Computed values

Task: estimate the r²SCAN+rVV10 result for an isolated slab with 8 metal-atom layers built from bulk P42/nmc HfO2 in the (101) orientation (indices based on a 3.6 × 3.6 × 5.2 Å unit cell, F substituted for 4 O per 45 Å² on each face, 2 F per O removed) (remark: not checked against measurements; it may have no barrier to the lower form; only metastable).
Answer: mean cation Bader charge in cation layer 7 (counted from the face with the higher vacuum level) 2.67 e and mean cation Bader charge in cation layer 8 (counted from the face with the higher vacuum level) 2.74 e